DFT results

With PBE0-D3(BJ)/SMD//B3LYP-D4 with no outer waters, we obtain for the aqueous conversion of [Sn(NH2OH)2(H2O)2]²⁺ (distorted seesaw, singlet, ligand bound by 2 O on N, protonated at amine N ×2) to [Sn(NH2OH)2(H2O)]²⁺ (trigonal pyramidal, singlet, ligand bound by 2 O on N, protonated at amine N ×2) (balanced by liquid water; ligand, in any protonation state: hydroxylamine) (remark: not checked against measurements) a standard Gibbs energy change at 25 °C of 2.6 kJ/mol. With r²SCAN on HSE06 geometries, we obtain for F on C's site next to Sc on Si's site in 4H-SiC (P63mc) (4H polytype, charge +1, spin 1/2, on the hexagonal site of C and the quasi-cubic site of Si, about Cs symmetry, nucleus: C with 4 Si at 1.86 to 1.90 Å, 1.86 Å from the atom with the most spin, mean of 2 alike) a spin density integrated over the atom's Voronoi cell of 0.034 electrons. With PBEsol on HSE06 geometries, we obtain for the carbon–carbon complex (C(N)–C(N)) in AlN (charge +1, spin 1/2, about Cs symmetry, nucleus: Al with 3 N at 1.87 to 1.90 Å and 1 C at 2.04 Å, 2.04 Å from the atom with the most spin, mean of 2 alike) (remark: this charge is never the stable one) a quadrupole coupling constant CQ(²⁷Al) of 6.89 MHz and a spin density integrated over the atom's Voronoi cell of 0.048 electrons. With r²SCAN on HSE06 geometries, we obtain for a rhenium-for-gallium substitution in GaN (charge +2, spin 1, about C3v symmetry, nucleus: Re with 4 N at 1.91 to 1.94 Å, part of the defect and with the most spin) a spin density integrated over the atom's Voronoi cell of 1.316 electrons. Calculations on the formation of CuOI and N2 from CuI and N2O by gas-phase O-atom transfer with r²SCAN-D4//ωB97X-D3(BJ) (remark: the same calculation in ωB97M-V missed its lab check on activation energies; spin-contaminated; a lower saddle may exist; a far lower saddle may exist) yield an enthalpy of the singlet transition state relative to the separated reactants at 298 K of 54.1 kJ/mol. With transition-state theory on r²SCAN+rVV10, we obtain for the reaction GeH4(g) → GeH3* + H* (dissociative adsorption; GeH3 goes to the Ga atom and H to the Sb atom) at two bonded surface atoms (bare Ga and bare Sb) on clean GaSb(110) (1.58 nm² cell) (remark: this method missed its lab check on barriers) a log₁₀ of the rate of crossing the barrier from the gas, per free site, in s⁻¹, at p = 1 Torr and T = 400 °C of -1.6, a log₁₀ of the rate of crossing the barrier from the gas, per free site, in s⁻¹, at p = 1 Torr and T = 550 °C of -0.6, a log₁₀ of the rate of crossing the barrier from the gas, per free site, in s⁻¹, at p = 1 Torr and T = 700 °C of 0.1, a common logarithm of the rate constant in s⁻¹ for the adsorbed reactant to cross the barrier at 400 °C of 5.4, a common logarithm of the rate constant in s⁻¹ for the adsorbed reactant to cross the barrier at 550 °C of 6.7 and a common logarithm of the rate constant in s⁻¹ for the adsorbed reactant to cross the barrier at 700 °C of 7.6. Calculations on the recoil ejection of Ta from the surface of uncovered Ta(100) substrate (kick along the outward normal to the Ta atom, which has 9 Ta-Ta bonds to the surface and is outermost, 0.87 nm² cell at 0 K, one trajectory after a recoil of 9.841 eV) with r²SCAN molecular dynamics yield a net upward shift of the tantalum atom 185.53 fs into the trajectory of 3.55 Å, a net upward shift of the tantalum atom 233.53 fs into the trajectory of 4.01 Å and a net upward shift of the tantalum atom 293.53 fs into the trajectory of 4.53 Å. With ωB97X-D3(BJ), we obtain for the pre-reactive complex of the abstraction Ti(CH3)Cl3 + Cl → Ti(CH2)Cl3 + HCl in the gas phase (doublet) a net spin population on the first reactant fragment of 0.51.